{"compound": "orthorhombic HfZr5In6", "space_group": "Immm", "system": "substitutional tantalum impurity at the zirconium site (site 3 of 3), substitution level 1/15", "method": "HSE06", "remark": "doubtful: it includes the strain energy of another functional's geometry", "substitution energy [eV]": 1.14}